Simulation summary

When orthorhombic Ga2Ru (Fddd, no. 70) (ε_biax = +1% in the (001) plane) is calculated with MS1, the volume is 14.1 Å³ per atom.
When face-centered cubic Ar (ε_biax = +0.8% in the (111) plane) is calculated with rVV10, the volume is 34.5 Å³ per atom.
We ran TM on AgScTe2 (I-42d) and found that its volume is 33.2 Å³ per atom.
When trigonal Mo2W2S5Te3 (P3m1, no. 156) (ε_[11-20] = -0.8%, uniaxial) is calculated with PET-OMat-S+D3(BJ) (machine-learned potential), the volume is 19.6 Å³ per atom.
When Ba2ZrTiO6 (P4/mmm) is calculated with rigid-ion Morse (force field), the volume is 13.9 Å³ per atom.
When monoclinic C5H13Cl3N2Mg (P2_1, no. 4) is calculated with r2SCAN+D3(BJ), the volume is 10.9 Å³ per atom.
We ran r2SCAN+SOC on Cr3Si-type AlNb3 (under an applied pressure of 1.5 GPa) and found that its volume is 17.3 Å³ per atom.
We ran r²SCAN on triclinic Cd2Ge2PBi2As (P1, no. 1) (67% unlike-species pairs, P1 ordering) and found that its volume is 28.8 Å³ per atom.